First-principles data

Cr₂CaSrO₈ in I4̄m2, neutral Cr-site vacancy (site 2 of 2), pure-element reservoirs, 36-atom supercell by DFT (r2SCAN) => formation energy 15.31 eV
alane in Cmcm, neutral H-site vacancy (site 4 of 4), supercell size: 72 atoms, chemical potential limit: Al-rich by hybrid DFT (HSE06) (remark: doubtful: it includes the strain energy of another functional's geometry) => formation energy 1.33 eV
Hf6FeSe2 in P31m, neutral Hf vacancy (14-fold site), 27-atom cell, from the pure elements by hybrid DFT (HSE06) (remark: doubtful: it includes the strain energy of another functional's geometry) => formation energy 2.28 eV
LiSr2AgO4 in P4/mmm, neutral Ag vacancy, 32-atom cell, from the pure elements by PET-OMat-S+D3(BJ) (machine-learned potential) => formation energy 3.48 eV
Ti2WRu in P4/mmm, neutral Ru-on-W antisite, 32-atom cell, from the pure elements by hybrid DFT (HSE06) (remark: doubtful: it includes the strain energy of another functional's geometry) => formation energy -2.06 eV
Ag5Cu4 in P-3m1, neutral Ag vacancy (site 3 of 3), 36-atom cell, Cu-rich by PET-OMAD-S (machine-learned potential) => formation energy 1.03 eV
TiAlCuS₄ in Imma, neutral S-site vacancy (next to 1 Al, 1 Cu and 2 Ti), pure-element reservoirs, 28-atom supercell by hybrid DFT (HSE06) (remark: doubtful: it includes the strain energy of another functional's geometry) => formation energy 2.63 eV
MoZr₂B₆ in P6/mmm, neutral Zr-site vacancy, pure-element reservoirs, 27-atom supercell by hybrid DFT (HSE06) (remark: doubtful: it includes the strain energy of another functional's geometry) => formation energy 4.16 eV